[r2SCAN+rVV10] tetragonal SrSnF4 in P4/nmm, #129: calculated Eg = 3.7 eV
[r²SCAN] rhombohedral CuAsO3(2-1-19) surface in R-3, #148, top layer O, then Cu2As2O4: isotropic surface stress f (tensile positive) = 0.0 N/m
[DD-RSH-CAM] tetragonal copper zinc tin sulphide in I-4, #82, Cu-on-Zn antisite defect: (0/-) CTL above the VBM = 0.94 eV, (0/-) CTL below the CBM = 0.80 eV
[HSE06] orthorhombic BaTeS3 in Pnma, #62, S self-interstitial: (2+/0) CTL above the VBM = 0.73 eV, (2+/0) CTL below the CBM = 1.95 eV, (0/2-) CTL above the VBM = 2.13 eV, (0/2-) CTL below the CBM = 0.55 eV
[r2SCAN with HSE06 band edges] Hf3O3N2 in Cmcm, O vacancy, site 8f at 0 0.04 0.12 (remark: further charges may be stable): E_ZPL (electron capture, initial charge +2) = 2.42 eV, Franck–Condon shift for electron capture at charge +2 = 0.96 eV, ⟨ħω⟩ (e⁻ capture, initial q = +2) = 48 meV, lower bound to the Huang-Rhys S factor for electron capture at a centre in charge state +2 = 20.1, configuration-coordinate crossing-point barrier for electron capture by the +2 charge state = 0.55 eV, luminescence band maximum for radiative capture of an electron by the defect with charge +2 = 1.46 eV
[r2SCAN+rVV10] CH3NH3AsO2·H2O in P21, (101) surface, ending in 2 H over O, from the bulk band edges: valence band maximum below the vacuum level = 4.9 eV
[r²SCAN] orthorhombic Zn5Al3(010) surface in Cmmm, #65, top layer a half-occupied layer of Zn2Al2, then Zn3Al: specific surface energy = 1.1 J/m²
[r2SCAN+rVV10] orthorhombic Ba2CaBi2 in Cmc21, #36, self-trapped hole (STH) (remark: no self-trapped carrier was found): EST = 0.00 eV
[r²SCAN] rhombohedral ScRh3Si7 in R-3c, #167, dilute B at the Si position (remark: with a chemical potential of 0.0 eV for the replaced atom): enthalpy of solution from the pure element = 1.08 eV
[r2SCAN+rVV10 with HSE06 band edges] Mg2HgTe3 in Cc, La on Hg's site, in the growth that favours it most: E_form at the VBM (q = +1) = 0.64 eV, E_form at the VBM (q = 0) = 2.62 eV, E_form at the VBM (q = -1) = 3.93 eV
[r2SCAN+rVV10 with HSE06 band edges] Cs3Tb2DyS6 in C2/m, Dy on Tb's site (remark: 4f levels left out): (+/0) CTL above the VBM = 0.04 eV, (+/0) CTL below the CBM = 2.95 eV
[HSE06] CaFe2O4-type BaLa2O4(001) surface, top layer O, then O and Ba, from the bulk band edges: E_vac − E_CBM = 0.9 eV
[r2SCAN with HSE06 band edges] hexagonal BaZn(BO3)F in P-6, #174, vacant O site (remark: further charges may be stable): (2+/0) CTL above the VBM = 2.94 eV, (2+/0) CTL below the CBM = 2.53 eV
[HSE06] hexagonal lanthanum sesquioxide, vacant La site complexed with a H interstitial (remark: shallow levels aren't counted): minimum stable charge = -4 e
[r²SCAN] RhPdP in Pnma, (100) surface, ending in Pd over Rh: isotropic surface stress f (tensile positive) = 1.6 N/m
[r²SCAN] NiCu7 in Fm-3m, dilute Al solute (remark: it replaces Cu; with a chemical potential of 0.0 eV for the replaced atom): enthalpy of solution from the pure element = -1.11 eV
[r2SCAN with HSE06 band edges] chalcopyrite CuBSe2 in I-42d, Co on Cu's site: photoluminescence linewidth at 300 K for recombination of a conduction-band electron with the defect in charge state +1 = 0.24 eV
[r2SCAN+rVV10 with HSE06 band edges] delta-GaSe in P63mc, As on Se's site, site 2b at 1/3 2/3 0.61: number of unpaired spins in charge state 0 = 1, number of unpaired spins in charge state -1 = 0.00
[r2SCAN with HSE06 band edges] monoclinic Zn2WO4 in C2/c, #15, Re at the W position, in the growth that favours it most: E_form at the VBM (q = +1) = 2.68 eV, E_form at the VBM (q = 0) = 3.09 eV, E_form at the VBM (q = -1) = 3.85 eV, E_form at the VBM (q = -2) = 5.23 eV, E_form at the VBM (q = -3) = 6.80 eV
[r²SCAN] rhombohedral CuGePSe(10-11) surface in R3m, #160, top layer a half-occupied layer of Cu, then Se: workfunction = 5.5 eV
[r2SCAN+rVV10] Td-niobium iridium tetratelluride: nearest-neighbour bond length d(Ir–Te) = 2.65 angstrom, nearest-neighbour bond length d(Nb–Te) = 2.65 angstrom
[HSE06] rhombohedral In6MoO12(10-11) surface in R-3, #148, top layer InO2, then In, from the bulk band edges: E_vac − E_CBM = 4.2 eV
[r2SCAN+rVV10] RbCl5 in Cm: formation energy relative to the convex hull = 35 meV per atom, E_coh per atom = 2.13 eV atom⁻¹, density ρ = 2.40 g/cm³
[r2SCAN+rVV10 with HSE06 band edges] anti-Ruddlesden-Popper Ca4Sb2O in I4/mmm, O on Sb's site, in the growth that favours it most: E_form at the VBM (q = +1) = 1.12 eV, E_form at the VBM (q = 0) = 2.43 eV, E_form at the VBM (q = -1) = 3.89 eV
[r2SCAN with HSE06 band edges] orthorhombic MgGaF5 in C2221, #20, vacant F site, site 8c at 0.2 0.1 1.0 (remark: further charges may be stable): ZPL energy for hole capture by the 0 charge state = 6.20 eV, relaxation energy for hole capture in charge state 0 = 2.42 eV, mean energy of the phonons coupled to hole capture by a centre of charge 0 = 46 meV, lower bound on the Huang–Rhys factor S for hole capture in charge state 0 = 53.0, crossing-point barrier for nonradiative multiphonon hole capture by the center in charge state 0 = 1.48 eV, vertical emission energy for radiative hole capture by the 0 state = 3.79 eV
[HSE06] Si2N2O in Cmc21, Si vacancy (remark: v_Si(-3) may not be converged; v_Si(-4) may not be converged; v_Si can rearrange into a lower defect): (3-/4-) CTL above the VBM = 4.49 eV, (3-/4-) CTL below the CBM = 2.11 eV
[DD-RSH-CAM] monoclinic BaMoO3(SeO3) in P21/c, #14, vacant O site, site 4e at 0.11 0.61 0.0 (remark: further charges may be stable; From another starting structure this defect rearranged the whole cell, so a lower form exists, its energies are upper limits, and its levels may be wrong): (2+/+) CTL above the VBM = 2.94 eV, (2+/+) CTL below the CBM = 2.87 eV, (+/0) CTL above the VBM = 3.40 eV, (+/0) CTL below the CBM = 2.41 eV
[HSE06] monoclinic As2SeS2 in P21/c, #14, vacant Se site (remark: further charges may be stable): (2+/0) CTL above the VBM = 0.77 eV, (2+/0) CTL below the CBM = 1.02 eV, (0/-) CTL above the VBM = 1.44 eV, (0/-) CTL below the CBM = 0.35 eV
[r²SCAN] Co13Ir2 in P-1, (11-2) surface, ending in Co13Ir2 over Co13Ir2: outward relaxation of surface Co atoms relative to the slab center = -0.07 angstrom, outward relaxation of surface Ir atoms relative to the slab center = -0.02 angstrom
[r²SCAN] cubic potassium monosilicide in P-43n, #218, neutral vacant Si site, site 24i at 0.06 0.43 0.68, Si-rich: unrelaxed defect formation energy = 1.78 eV, ΔM_net = 2 μB
[HSE06] chalcopyrite cadmium germanium diarsenide(001) surface, top layer a half-occupied layer of As, then CdGe, from the bulk band edges: valence band maximum below the vacuum level = 5.2 eV
[HSE06] orthorhombic Ca2PtO4(110) surface in Pbam, #55, top layer Ca, then O, from the bulk band edges: E_vac − E_CBM = 1.1 eV